Calculated properties

We ran r²SCAN on rhombohedral SrZr₃N₄ (R-3m, no. 166) and found that its bulk elastic modulus is 205 GPa.

When cubic Ca₅B₃N₆ (Im-3m, no. 229) is calculated with r2SCAN+rVV10, the E_f is -1.31 eV atom⁻¹.

We ran PBEsol, with HSE06's band energies on chalcopyrite-type NaPN₂ and found that its product of the hole mobility and the 3/2 power of the relative DOS effective mass is 99 cm2/V·s and its μp in the basal plane of a uniaxial (tetragonal, trigonal or hexagonal) crystal is 5 cm2/V·s.

We ran r2SCAN+rVV10 on monoclinic La₂OSe₂(10-2) (P2₁/c, no. 14) and found that its surface energy per unit area is 0.81 J/m2.

We ran r²SCAN on Er6Ni2Sn (Immm) and found that its D_calc is 9.38 g/cm³, its signed distance to the hull of all other phases (positive above) is 32 meV/atom and its N(EF) is 0.77 per eV per atom.

When defect chalcopyrite ZnGa2S4 (I-4) is calculated with r2SCAN with independent particles and HSE06's gap, the Abbe number Vd is 19.4, the spread of the absorption onset energy E_onset between polarisations is 0.03 eV, the high-frequency dielectric constant ε∞ in the independent-particle approximation is 5.56, the maximum theoretical power conversion efficiency (PCE) of a solar absorber layer 500 nm thick is 0.5 % and the α at λ = 589 nm is 0.00 per μm.

We ran r²SCAN on Ga4GeSb2Te (I-4) and found that its bulk elastic modulus is 53 GPa.

When the (130) surface of Zr3AlC (Cmcm) is calculated with r²SCAN, the surface energy per unit area is 1.86 J/m2.

We ran r²SCAN on monoclinic Ba₂FeO₄(001) (P2₁/c, no. 14) and found that its surface energy per unit area is 0.60 J/m2.

When Ge2Te3 (C2/m) is calculated with r²SCAN, the D_calc is 4.61 g/cm³, the signed distance to the hull of all other phases (positive above) is 20 meV/atom and the cohesive energy is 2.95 eV atom⁻¹.

We ran r²SCAN on orthorhombic lithium aluminum disulfide(110) (Pna2₁, no. 33) and found that its surface energy per unit area is 0.66 J/m2.

We ran r2SCAN+rVV10, for the best-conducting or the mean polarisation on orthorhombic InPbBi (Pnma, no. 62) and found that its lowest plasmon energy for the electric field along the most conductive direction or averaged over directions is 11.94 eV.